First-principles data

Crystal & Theory & Result \\
\hline
B substituting for Si in plane 3 (site 1, 4 Si neighbors) at the a-Ti0.50Si0.50/Si interface, sample 26 & r²SCAN (VASP, relaxed, k points: 4) & bulk-to-site segregation energy -0.89 eV; electron SBH shift 0.341 eV; ΔV (doped − undoped) -12.4 Å3 \\
P for Si in plane 1 (site 1, with 3 Ti, 2 Ge and 1 Si as neighbours) at a contact of amorphous Ti0.62(Si,Ge)0.38 on Si0.5Ge0.5, sample 3 & HSE06 + spin-orbit coupling & bulk-to-site segregation energy -1.44 eV; electron SBH shift -0.126 eV \\